Calculated properties

Compound & Space group & Theory & Volume [Å³ per atom] \\
\hline
Ba3Tl2O6 & I4/mmm & MS1 & 18.7 \\